{"formula": "oxidative addition of the H3Si–OH bond to SiF2", "xc": "MP2 (Psi4, basis: jun-cc-pV(Q+d)Z)", "product energy relative to separated reactants [kJ/mol]": -168.19}
{"formula": "oxidative addition of the H3Si–SiH2CH3 bond to Al(CH3)", "xc": "MP2 (PySCF, basis: jun-cc-pV(Q+d)Z)", "product energy relative to separated reactants [kJ/mol]": -111.96}
{"formula": "oxidative addition of the H3Si–SiH2CH3 bond to N(NH2)", "xc": "MP2 (PySCF, basis: jun-cc-pV(Q+d)Z)", "product energy relative to separated reactants [kJ/mol]": -339.53}
{"formula": "oxidative addition of the H3Si–GeH3 bond to Al(GeH3)", "xc": "CCSD(T) (Psi4, basis: cc-pV(T+d)Z)", "product energy relative to separated reactants [kJ/mol]": -123.35}
{"formula": "the insertion of SiH2 into H3Si-SiH2CH3", "xc": "MP2 (Psi4, basis: jun-cc-pV(Q+d)Z)", "product energy relative to separated reactants [kJ/mol]": -242.75}
{"formula": "oxidative addition of the H3C–SiH3 bond to AlBr", "xc": "CCSD(T) (PySCF, basis: cc-pV(T+d)Z)", "product energy relative to separated reactants [kJ/mol]": -63.40}
{"formula": "oxidative addition of the H3C–SiH3 bond to Al(CH3)", "xc": "MP2 (PySCF)", "product energy relative to separated reactants [kJ/mol]": -113.47}
{"formula": "the insertion of AlI into H3C-SiH3", "xc": "CCSD(T) (PySCF, basis: cc-pV(T+d)Z)", "product energy relative to separated reactants [kJ/mol]": -65.65}
{"formula": "oxidative addition of the H3C–SiH3 bond to SiH(NH2)", "xc": "MP2 (Psi4, basis: jun-cc-pV(Q+d)Z)", "product energy relative to separated reactants [kJ/mol]": -156.91}
{"formula": "the insertion of BF into H3Si-SiH2CH3", "xc": "ωB97M-V (PySCF, def2-TZVPD)", "product energy relative to separated reactants [kJ/mol]": -139.81}
{"formula": "oxidative addition of the H3Si–SiH3 bond to SiH2", "xc": "MP2 (PySCF)", "product energy relative to separated reactants [kJ/mol]": -237.19}
{"formula": "oxidative addition of the H3Si–SiH3 bond to Al(OH)", "xc": "CCSD(T) (PySCF, basis: cc-pV(T+d)Z)", "product energy relative to separated reactants [kJ/mol]": -63.91}
{"formula": "oxidative addition of the H3C–GeH3 bond to Ga(CH3)", "xc": "CCSD(T) (PySCF, basis: cc-pV(T+d)Z)", "product energy relative to separated reactants [kJ/mol]": -89.06}
{"formula": "the insertion of SiHF into H3Si-PH2", "xc": "MP2 (Psi4, basis: jun-cc-pV(Q+d)Z)", "product energy relative to separated reactants [kJ/mol]": -200.09}